DFT results

r2SCAN+rVV10 predicts that hexagonal TaMoTe4 (P-6m2, #187) (remark: doubtful: it includes the strain energy of another functional's geometry) has an energy of formation of -0.33 eV/atom.
SevenNet-l3i5 (machine-learned potential) predicts that tetragonal TaNb2C3 (I4/mmm, #139) has an energy of formation of -0.56 eV/atom.
DFT (PBE) predicts that cubic SnSi2 (Fm-3m, #225) has an energy of formation of 0.74 eV/atom.
rSCAN predicts that monoclinic TaWS2Se2 (Pm, #6) (remark: doubtful: it includes the strain energy of another functional's geometry) has an energy of formation of -0.87 eV/atom.